1. MnPt5Ni6 (Cmmm, No. 65): PBEsol+DMFT largest screened d-shell local moment in the paramagnetic phase 3.672 Bohr magnetons, largest instantaneous d-shell magnetic moment 3.817 Bohr magnetons
2. FeCo2 (P4/mmm, No. 123), neutral Co_Fe defect, 24-atom cell: r²SCAN+rVV10 near-Fermi-level density of states (DOS, window half-width ≈ 0.4 eV) 0.700 states/eV per atom, spin polarisation of the electronic states near the Fermi level -61.67 %, net spin magnetization integrated over the cell 52.27 Bohr magnetons, largest local magnetic moment (spin contribution) 3.028 Bohr magnetons
3. wurtzite ZnSe (P63mc, No. 186), W_Zn defect, 1 in 18: HSE calculated gap between the highest occupied and lowest unoccupied levels 0.000 eV, net spin magnetization integrated over the cell 4 Bohr magnetons, largest local magnetic moment (spin contribution) 2.616 Bohr magnetons
4. SrMgIrGe2 (I-4m2, No. 119), Sb_Ge defect, 1 in 10: PET-OMAD-S (machine-learned potential) substitution energy -0.01 eV